Calculated properties

[DFT-r2SCAN] antiperovskite La3PbC: occupied Pb 6p band center relative to the Fermi level = -1.75 eV, electron occupation of the 2p subshell per carbon atom = 3.1, occupied C 2p band center relative to the Fermi level = -1.89 eV
[r²SCAN+rVV10] rhombohedral Ba4 Ca1 La3 Te8 (R-3m, No. 166): occupied Te 5s band center relative to the Fermi level = -11.89 eV, electron occupation of the 5p subshell per tellurium atom = 5.0, occupied Te 5p band center relative to the Fermi level = -3.60 eV